PbBaNa2Cl6 [R3] was studied in r²SCAN with spin–orbit coupling, where its SOC-corrected r2SCAN band gap equals 3.96 eV.
NaRbTe [P4/nmm] was studied in r²SCAN with spin–orbit coupling, where its SOC-corrected r2SCAN band gap equals 2.37 eV.
InY2RbS4 [P-6m2] was studied in r²SCAN with spin–orbit coupling, where its SOC-corrected r2SCAN band gap equals 1.91 eV.
Cs2SrHgCl6 [Fm-3m] was studied in r²SCAN with spin–orbit coupling, where its SOC-corrected r2SCAN band gap equals 3.31 eV.
Bi3Mg2Sr2 [C2/m] was studied in r²SCAN with spin–orbit coupling, where its SOC-corrected r2SCAN band gap equals 0.08 eV.
CuRbCs4O2Se [P4/mmm] was studied in r²SCAN with spin–orbit coupling, where its SOC-corrected r2SCAN band gap equals 1.05 eV.
Fr2SeI4 [I4/mmm] was studied in r²SCAN with spin–orbit coupling, where its SOC-corrected r2SCAN band gap equals 1.68 eV.
Within r²SCAN with spin–orbit coupling, TaK3Po2Se2 [Fmm2] is found to have a SOC-corrected r2SCAN band gap of 1.23 eV.